Calculations on Pb(Si) (4-fold site) in ZnCu4La2Si3 (No. 21) (on 1 of 9 sublattice sites) with MACE-MPA-0 (machine-learned potential) yield a substitution energy of 0.82 eV.
Calculations on Nb substituting for Zr in Zr2TiIr2In3 (Amm2) (1 in 6) with vdW-DF3-opt2 (remark: doubtful: it includes the strain energy of another functional's geometry) yield a substitution energy of 1.16 eV.